Calculated properties

compound  space group  method  net spin moment [μB per atom]
Li2GeN2  I-42d  r2SCAN+rVV10  0.0
As1 La1 Te1  Pnma  r2SCAN+rVV10  0.0
TlOH·H2O  Pc  vdW-DF2  0.0
FeAs2  Pnnm  r2SCAN meta-GGA  0.0
CaPbLaF7  Imm2  r2SCAN meta-GGA  0.0
Ca-Pt-Cd compound CaPt4Cd4  I4/mmm  DFT (PBE)  0.0
strontium thallium nitride (Sr3TlN)  Pm-3m  r2SCAN meta-GGA  0.0
HfZrN2I2  Pmm2  r2SCAN+D4  0.0
titanium tungsten molybdenum sulfide (Ti2WMoS10)  Pmn21  rev-vdW-DF2  0.0
LiAlS2  P41212  r2SCAN meta-GGA  0.0
tantalum beryllium silicide (Ta2BeSi)  Amm2  DFT (PBEsol)  0.0
Cs1 In1 S4 Si1  I-4  r2SCAN+rVV10  0.0
ordered Sn0.2Ge0.8Te  R3m  r2SCAN+rVV10  0.0
cerium hafnium oxide (CeHf2O6)  Pca21  r2SCAN meta-GGA  0.0
Ac1 H1 O1  R-3m  r2SCAN+D4  0.0
ordered Mg0.5Hg1.5F3  R32  r2SCAN+rVV10  0.0